Calculated properties

At the r²SCAN+rVV10 level, LiAgMoO4(100) (space group I-4, tetragonal) (t_film = 7.6 Å) shows a valence band maximum below the vacuum level of 7.0 eV. At the HSEsol level, the (100) surface of TlInF3 (space group I4/mmm) (4.3 Å film) shows a valence band maximum below the vacuum level of 7.1 eV. At the HSE12 level, Rb2CaSn2Se4(010) (space group C2/m, monoclinic) (t_film = 4.2 Å) shows a valence band maximum below the vacuum level of 5.1 eV. According to hybrid DFT (HSE06), Ga4NP2Sb(11-20) (space group P3m1, trigonal) (t_film = 3.8 Å) has a valence band maximum below the vacuum level of 5.9 eV. According to optPBE-vdW, Ba2GeNAs(010) (space group P21/m, monoclinic) (t_film = 6.3 Å) has a valence band maximum below the vacuum level of 3.1 eV. According to hybrid DFT (HSE06), the (100) surface of CdHg2Zn2Se5 (space group I-4m2) (8.3 Å film) has a valence band maximum below the vacuum level of 5.9 eV. According to HISS, a sheet of YI3 has a valence band maximum below the vacuum level of 6.7 eV. At the SCAN level, ilmenite-type magnesium metagermanate(10-11) (space group R-3, rhombohedral) (t_film = 4.1 Å) shows a valence band maximum below the vacuum level of 5.6 eV. According to hybrid DFT (HSE06), a (10-10) film of Li3YAs2 (about 11 Å thick (on the ordered crystal's own axes), with Na for the outermost Li) has a valence band maximum below the vacuum level of 3.2 eV. According to hybrid DFT (HSE06), a neutral missing Hf atom in a sheet of HfZrS4 (24-site supercell) has a valence band maximum below the vacuum level of 7.0 eV. According to DFT-LDA, Pb2CdS3(001) (space group Cmcm, orthorhombic) (t_film = 11.7 Å) has a valence band maximum below the vacuum level of 4.8 eV. According to optB86b-vdW, wolframite-type gallium orthotantalate(001) (t_film = 12.4 Å) has a valence band maximum below the vacuum level of 7.1 eV. At the hybrid DFT (HSE06) level, Cs2CaF4(001) (space group I4/mmm, tetragonal) (t_film = 14.7 Å) shows a valence band maximum below the vacuum level of 7.3 eV. According to DFT (r2SCAN), SiSn(110) (space group P4322, tetragonal) (H-capped slab of thickness 8.5 Å) has a valence band maximum below the vacuum level of 4.7 eV. According to hybrid DFT (HSE06), the (100) surface of Ba5Se4Te (space group Immm) (9.4 Å film) has a valence band maximum below the vacuum level of 4.5 eV. According to DFT (r2SCAN), a sheet of MnCr2O8 (space group P-3) (1 layer) has a valence band maximum below the vacuum level of 9.0 eV. At the hybrid DFT (HSE06) level, the (101) facet of iron thioindate (FeIn2S4) (space group I-42m, tetragonal) (t_film = 14.8 Å) shows a valence band maximum below the vacuum level of 6.3 eV. According to DFT (r2SCAN), the (100) surface of Sr2In2O5 (space group C2/m) (9.6 Å film) has a valence band maximum below the vacuum level of 4.1 eV. According to DFT (PBEsol), α-TeVO4(001) (t_film = 18.1 Å) has a valence band maximum below the vacuum level of 4.8 eV. According to hybrid DFT (HSE06), Pb2CdSeTe2(010) (space group Imm2, orthorhombic) (t_film = 9.3 Å) has a valence band maximum below the vacuum level of 4.7 eV. According to HSE12, a nanosheet of InSnTe has a valence band maximum below the vacuum level of 5.2 eV. At the DFT (PBEsol) level, La2CrO6(001) (space group C2/c, monoclinic) (t_film = 16.0 Å) shows a valence band maximum below the vacuum level of 5.1 eV. At the DFT (PBEsol) level, CsAuTe2Se(010) (space group C2/c, monoclinic) (t_film = 13.2 Å) shows a valence band maximum below the vacuum level of 4.0 eV. According to r²SCAN+rVV10, Rb2MgHF3(100) (space group Immm, orthorhombic) (t_film = 6.1 Å) has a valence band maximum below the vacuum level of 4.8 eV.